Simulation summary

Crystal; Symmetry; Theory; Formation energy [eV per atom]
Ba₆Ga₂Bi; Immm; r2SCAN; -0.5
Co₃MnN₄; I4̄2m; r2SCAN; 0.0
Ca₃Pt₃Ga₈; C2/m; r2SCAN; -0.8
Y2InNpO8; Cmmm; r2SCAN; -3.0
V₄AuC₃; P6₃/mmc; r2SCAN; -0.5
ScTc2O8Cl; P-3m1; r2SCAN; -1.8
Mg4Ga15Al; P4/mmm; r2SCAN; 0.0
LiBaPuSe₃; Cmcm; r2SCAN+rVV10; -2.0
ZrPdCuAl; P6₃mc; r2SCAN; -0.6
C9H10Br2O; P-1; r2SCAN+rVV10; -0.1
Sc₃AuN; R3̄c; r2SCAN; -1.3
(CH₃NH₃)₂NaRuBr₆; C2/m; r2SCAN+rVV10; -0.5
Ag2RuBr4F2; C2/m; r2SCAN+rVV10; -0.8
CuZn₃W₄O₁₆; P2; r2SCAN+U; -2.0
Ca₃Zr₂TaN₆; C2/m; r2SCAN; -1.7
Li3Sr2YbBiSb2; Amm2; r2SCAN+rVV10; -1.0